- BaSrHfSnO₆ (P4₂/mmc): GGA-PBEsol a 5.803 angstrom, c-axis length 8.257 angstrom, density 7.383 g/cc, average nearest-neighbor distance 2.224 angstrom, minimum distance from Hf to its nearest neighbors 2.051 angstrom, maximum first-shell Hf–neighbour separation r_max 2.064 angstrom